Within r2SCAN+rVV10, polar o-ZrO2 co-doped on the cation sublattice with In (3.12%) and Nb (3.12%) (fully relaxed, single Zr30InNbO64 SQS) is found to have a unit-cell volume per cation site of 33.86 Å3 and an average anion off-centering along the polar direction, relative to the fluorite sites of 0.287 Å.
the splitting of adsorbed H2 into 2 adsorbed hydrogen atoms on the ruthenium (0001) surface bearing 2.5 acetylacetonate groups per square nanometer (1.59 nm² cell, acac: acetylacetonate) was studied in harmonic transition-state theory on r2SCAN+rVV10//rev-vdW-DF2 (remark: the same calculation in rev-vdW-DF2 missed its lab check on clean surfaces' barriers), where its base-10 logarithm of the forward reaction rate constant in s⁻¹ at 200 °C equals 13.0, its base-10 logarithm of the forward reaction rate constant in s⁻¹ at 300 °C equals 13.1, its base-10 logarithm of the forward reaction rate constant in s⁻¹ at 400 °C equals 13.1, its log₁₀(k_−1/s⁻¹), reverse step, per site with θ = 1 for each reacting adsorbate, T = 300 °C equals 7.0 and its log10 of the reactive sticking coefficient at 300 °C, neglecting site blocking by the layer equals 0.0.
Within HSE06-D3(BJ)//r2SCAN+rVV10, the reaction O-H* + Ru(acac)3 → O-Ru(acac)2* + Hacac (Ru(acac)3 = tris(acetylacetonato)ruthenium) at a full inhibitor layer of (dimethylamino)trimethylsilane (bound by SiMe3(NMe2) + H* → SiC3H9* + C2H7N; 2.8 per nm²) on amorphous SiO2 with 4.1 OH per nm² (1.45 nm² cell) (remark: not checked against measurements; from a constrained structure, not a true saddle; one patch of a glass that a learned potential made; the slab has a lower form) is found to have an apparent activation energy relative to the separated reactants of 3.08 eV.
the reaction Ti(CH3)2* + H* → Ti(CH3)* + CH4* on Si-terminated TiSi(210) (axes b < c < a) was studied in r2SCAN+rVV10//rev-vdW-DF2 (remark: this method puts whole depositions too far uphill), where its reaction energy for separately adsorbed reactants and products equals 0.34 eV.
anatase-type TiO2 (Imma phase under +3% (100) epitaxial strain) was studied in LDA (remark: not checked against measurements), where its strain energy E_strain relative to the zero-stress cell equals 54.1 meV per formula unit and its ⟨σ∥⟩ (tension positive) equals 8.1 GPa.
Within rev-vdW-DF2, the reaction SiIOC(CH3)(CHC(CH3)(O))* → acac* + SiI* on Ni/Si-terminated NiSi(111) (acac: acetylacetonate) (remark: not checked against measurements) is found to have a reaction energy for separately adsorbed reactants and products of -0.64 eV.
Within optB88-vdW//rev-vdW-DF2, the reaction MoNF* → MoF* + N* on Mo/N-terminated β-Mo2N(001) (remark: this method puts whole depositions too far uphill) is found to have a reaction energy for separately adsorbed reactants and products of 0.27 eV.
Within HSE06 on r2SCAN+rVV10 geometries, polar orthorhombic (Pca21) ZrO2 with Y on 12.5% of the cation sites and Mo on 6.25% of the cation sites (stress-free, one quasi-random Zr26Y4Mo2O64 cell, uniform polarization reversal with oxygen crossing the cation planes, through Pbcm) is found to have a calculated bandgap (at the transition state) of 2.47 eV.
Within PW6B95-D3(BJ)//ωB97X-D3(BJ), the reactant complex of the gas-phase reaction Si(CH3)3(NHSi(CH3)3) + Si(NH2)4 → Si(CH3)3(NHSi(NH2)3) + Si(CH3)3(NH2) (singlet; second reactant: a molecular model of an amino group; surface modeled: silicon nitride) (remark: not checked against measurements) is found to have a 298 K enthalpy referenced to the isolated reactants of -26.6 kJ mol⁻¹.
the reaction CHC* → C2* + H* on Si-terminated C49-TiSi2(021) (axes a < c < b) was studied in optB88-vdW//rev-vdW-DF2 (remark: the same calculation in rev-vdW-DF2 missed its lab check), where its intrinsic activation energy of the surface step, from the adsorbed reactant equals 1.29 eV.
CH3CH2CHCH2(ads) on Mo(110) was studied in rev-vdW-DF2, where its shortest C–Mo bond length between adsorbate and surface equals 2.18 Å, its shortest H–Mo bond length between adsorbate and surface equals 2.03 Å, its maximum C–H bond distance in the adsorbate equals 1.16 Å and its length of the longest C-C bond within the adsorbed species equals 1.53 Å.
An O atom (bonded to 3 Ga; 2.99 Å from the defect) at an O vacancy holding one H (charge -1; as H on metal; the missing O was bonded to 1 In and 2 Ga; nearest metals Ga at 1.9 Å, In at 2.0 Å, Ga at 2.4 Å, Ga at 3.4 Å and Ga at 3.6 Å) in amorphous indium-gallium oxide (1:5 In:Ga) was studied in HSE06 on r2SCAN geometries (remark: such values missed their lab check; a learned potential made the glass; metals trap two of the electrons, and in HSE06 such forms are almost never as stable as charge +1), where its C_Q (e²qQ/h) of ¹⁷O equals 5.20 MHz.
Within harmonic transition-state theory on RPBE//rev-vdW-DF2, the reaction MeCpH* → (MeCp)* + H* on Pt(111) (MeCpH: 1-methylcyclopentadiene) is found to have a base-10 logarithm of the forward reaction rate constant in s⁻¹ at 200 °C of 8.0, a base-10 logarithm of the forward reaction rate constant in s⁻¹ at 300 °C of 9.0, a base-10 logarithm of the forward reaction rate constant in s⁻¹ at 400 °C of 9.8, a log₁₀(k_−1/s⁻¹), reverse step, per site with θ = 1 for each reacting adsorbate, T = 300 °C of 7.4 and a log10 of the reactive sticking probability at 300 °C of -4.4.
A Ga atom (neighbours O at 1.79, 1.82 and 1.88 Å; nearest metal Zn at 3.10 Å; 1.86 Å from the defect) with the most spin in its sphere at an O vacancy (charge +1; the missing O was bonded to 1 In, 1 Ga and 2 Zn; nearest metals Ga at 1.9 Å, Zn at 2.0 Å, In at 2.5 Å, Zn at 2.6 Å and Zn at 3.3 Å) in amorphous InGaZnO4 (a-InGaZnO4) was studied in LAK on r2SCAN geometries (remark: not checked against measurements; a learned potential made the glass; it may ionize in a larger cell; the isotropic part lacks core polarization; this form is never the stable one in HSE06), where its isotropic hyperfine parameter for ⁶⁹Ga equals 1177 MHz, its ⁶⁹Ga hyperfine tensor eigenvalue closest to zero equals 1121 MHz, its intermediate-magnitude principal value of the ⁶⁹Ga hyperfine tensor equals 1124 MHz and its ⁶⁹Ga HFC tensor principal value of greatest magnitude equals 1286 MHz.
Within r²SCAN, Sb substituting for Si at the coincidence interface of B20 CoSi(001) with Ti-terminated TiN(111) (Γ = 1/1.15 atoms/nm², 6:15 interface supercell, twisted by 0°, TiN lattice strained 1.5% and -2.4%) (remark: not checked against measurements; an idealized interface, with no sites tried inside the TiN; the host has moments that may be an artifact; the interface was relaxed in a higher electronic state; the conductor would break within itself first) is found to have a substitutional-solute segregation energy to the CoSi fracture surface from bulk CoSi (negative for favorable segregation) of -3.09 eV.
the step from cyclo[C(CHCH)CCHCHCH]* and O* (initial state) to cyclo[C(CHC)CCHCHCH]* and OH* (final state) on the Rh(211) facet was studied in rev-vdW-DF2 (remark: this method missed its lab check), where its E_act vs. separately adsorbed reactants equals 0.93 eV.
The reaction Mo(CO)5* + H2 → Mo(CO)5(H2) (which leaves the surface) on amorphous Si3N4 with 4.3 NH2 and 4.3 NH per nm², carrying the product of Mo(CO)6 → Mo(CO)5* + CO (1.16 nm² of surface per supercell) was studied in r2SCAN+rVV10 (remark: one patch of a glass that a learned potential made; the slab has a lower form), where its Bader charge of the reacting N atom at the transition state equals -1.54 e and its Bader charge of the reacting Mo atom at the transition state equals 1.43 e.
Within PBE0-D3(BJ)//ωB97X-D3(BJ), gaseous InMe3(thf) (name: trimethyl(tetrahydrofuran)indium) (remark: not checked against measurements) is found to have a vertical IP of 8.17 eV and an adiabatic ionization potential of 7.13 eV.
missing O atom with 2 H atoms added, near the boundary of amorphous HfO2 on amorphous In3GaZn2O8 (at a depth of 0.5 Å in amorphous In3GaZn2O8 from interface 1) was studied in HSE06 (remark: one site in one model; not checked against measurements), where its binding energy relative to 2 separated H interstitials 6.3 Å deep in amorphous In3GaZn2O8 (positive for binding), with the Fermi level at the a-In3GaZn2O8 CBM equals -1.00 eV.
polar orthorhombic (Pca21) HfO2 with Cd on 3.12% of the cation sites and compensating vacancies on 1.56% of the O sites (stress-free, one quasi-random Hf31CdO63 cell, uniform polarization reversal with oxygen crossing the cation planes, through Pbcm) was studied in GGA-PBEsol (remark: the same calculation in r2SCAN+rVV10 missed its lab check; real films switch at far lower fields), where its forward intrinsic coercive field (maximum-slope estimate from the switching path) equals 18.3 MV/cm and its Ec,int from the path's maximum slope, backward direction equals 18.3 MV/cm.
An O atom (bonded to 1 Ga and 2 Zn; 2.97 Å from the defect) at an O vacancy holding two H (charge 0; as two H on metals; the missing O was bonded to 1 Ga and 3 Zn; nearest metals Zn at 1.6 Å, Ga at 1.9 Å, Zn at 1.9 Å, Zn at 3.0 Å and Zn at 3.2 Å) in amorphous Ga-Zn oxide (Ga:Zn = 1:2) was studied in r²SCAN (remark: such values missed their lab check; a learned potential made the glass; the sign means little, as η is near 1), where its C_Q (e²qQ/h) of ¹⁷O equals 4.77 MHz and its quadrupole asymmetry parameter η equals 0.94.
Tricarbonyl(trimethylenemethane)ruthenium adsorbed on a full inhibitor layer of hexafluoroacetylacetone (enol) (bound by Hhfac → C5HO2F6* + ½ H2; 2.8 per nm²) on pristine TiN(100) (supercell area 1.78 nm², p_gas = 10 Pa) was studied in transition-state theory on optB88-vdW//r2SCAN+rVV10 (remark: not checked against measurements; its electronic state is in doubt; with estimated vibrations), where its log₁₀ of the equilibrium fractional surface coverage of the undissociated molecule at 250 °C, reactions excluded equals -9.1.
Within rev-vdW-DF2, NH adsorbed on Si-terminated tetragonal MoSi2(112) is found to have a total net Bader charge summed over the adsorbate atoms of -1.42 e, a ΔΦ_ads at an area of 1.24 nm² per adsorbate of -0.26 eV and a highest unscaled harmonic adsorbate frequency ω_max of 3415 cm⁻¹.
Within PBE0-D3(BJ)//ωB97X-D3(BJ), the gas-phase dissociative electron attachment e⁻ + AcOMe → CH3OCO⁻ + CH3 (parent molecule: methyl acetate) (remark: not checked against measurements) is found to have a 0 K thermochemical threshold energy of 2.84 eV.